G0W0@r²SCAN predicts that BaSi2As2 (No. 105) has a calculated E_g,dir − E_g (G0W0, no excitonic effects) of 0.13 eV. G0W0@r²SCAN gives BeB2O4 (Pna21) a calculated E_g,dir − E_g (G0W0, no excitonic effects) of 0.10 eV. G0W0@r²SCAN predicts that Sn2P2S6 (tin hexathiohypodiphosphate) (No. 7) has a calculated E_g,dir − E_g (G0W0, no excitonic effects) of 0.09 eV. G0W0@r²SCAN gives SnLiPS (No. 29) a calculated E_g,dir − E_g (G0W0, no excitonic effects) of 0.00 eV. G0W0@r²SCAN gives KBC2O6 (No. 5) a calculated E_g,dir − E_g (G0W0, no excitonic effects) of 0.51 eV. G0W0@r²SCAN gives Li2GeS3 (lithium metathiogermanate) (No. 36) a calculated E_g,dir − E_g (G0W0, no excitonic effects) of 0.27 eV. G0W0@r²SCAN gives akimotoite (magnesium metasilicate) a calculated E_g,dir − E_g (G0W0, no excitonic effects) of 0.11 eV. G0W0@r²SCAN gives La2NI3 (P-1) a calculated E_g,dir − E_g (G0W0, no excitonic effects) of 0.02 eV.